When Si on Hf's site near the interface of monoclinic HfO2(001) on amorphous SiO2 (in monoclinic HfO2, 1.3 Å from interface 1, at a 7-O coordinated site) is calculated with TASK (remark: one site in one model; the same calculation in HSE06 missed its lab check), the (0/-2) charge transition level above the VBM of monoclinic HfO2 is 4.98 eV.